compound  case  functional  remark  change in adsorption energy from the clean surface (positive if weaker) [eV]
Ru(tmm)(CO)3 adsorbed on Ru(10-15) precovered with 8.9 O per nm²  1.69 nm² cell, tmm: trimethylenemethane  r2SCAN+rVV10//rev-vdW-DF2  the same calculation in rev-vdW-DF2 missed its lab check on clean surfaces; the layer rearranges into a higher form than its reference, and a lower one may exist; an adsorbed state may be short-lived; it may split as it lands; the layer has a lower arrangement that the search missed; the search may have missed a lower arrangement of the layer  2.02